We ran r2SCAN0 on orthorhombic OF2 in Aea2, #41 and found that its formation energy is 0.08 eV/atom.
We ran r2SCAN meta-GGA on cubic GdCo2 in Fd-3m, #227 and found that its formation energy is -0.08 eV/atom.
We ran r2SCAN+rVV10 on orthorhombic In4TeSe2 in Pnnm, #58 and found that its formation energy is -0.48 eV/atom.
We ran r2SCAN meta-GGA on CaMnSiS4 in I222 and found that its formation energy is -1.31 eV/atom.